Y6SnTe3Se2 [C2/m] by r2SCAN+rVV10 (remark: metallic, and in good metals electrons carry most of the heat) => B/G 1.79, longitudinal sound velocity 4.48 km s⁻¹, sound velocity v$_T$ (shear mode) 2.54 km s⁻¹, average sound velocity 2.82 km s⁻¹, θ$_D$ 278 K, minimum lattice thermal conductivity κ$_{min}$ 0.58 W m⁻¹ K⁻¹
CsCaCrCl6 [P312] by r2SCAN+U+rVV10 => V$_{zz}$(Cl) 11.4 ×10²¹ V/m², quadrupole asymmetry parameter for chlorine 0.36, unsigned quadrupole coupling constant (QCC) of Cl 22.5 MHz, highest-frequency Cl NQR line 11.5 MHz